r2SCAN+rVV10 predicts that the ZrSe2S (100) surface in P21/m (top layer Se, then S) has a perpendicular relaxation of the outermost selenium atoms away from the slab's central plane of 0.17 Å.